DFT results

an extra Na atom in amorphous Ta39Al14N47, relaxed from the largest voids, mean over sites | r2SCAN (remark: this method missed its lab check; a learned potential made the glass; other atoms move most in some hops; single hops understate the barrier to diffusion) | barrier of the easiest single hop 1.82 eV | solution energy at the easiest hop's saddle (against bulk Na) 2.75 eV
an extra Ag atom in amorphous Pd80Si20, relaxed from the largest voids, mean over sites | PBEsol on r2SCAN geometries (remark: the same calculation in r2SCAN missed its lab check; a learned potential made the glass; single hops understate the barrier to diffusion) | barrier of the easiest single hop 0.99 eV